Calculated properties

| Crystal | Space group | System | Theory | Result |
|---|---|---|---|---|
| wurtzite AlN | P63mc | Ga on Al's site next to Zr on Al's site, charge 0, spin 1/2, about Cs symmetry | HSE06 hybrid DFT | total net spin on aluminum atoms 0.16 electrons; total net spin on gallium atoms 0.01 electrons; total net spin on nitrogen atoms 0.22 electrons; total net spin on zirconium atoms 0.60 electrons |
| corundum (Al2O3) | - | complex of gallium substituting for aluminum and carbon substituting for aluminum, spin-1/2 center with charge +2 and roughly C1 symmetry | DD-PBE0 on HSE06 geometries | total net spin on aluminum atoms -0.02 electrons; total net spin on carbon atoms 0.00 electrons; total net spin on gallium atoms 0.00 electrons; total net spin on oxygen atoms 1.02 electrons |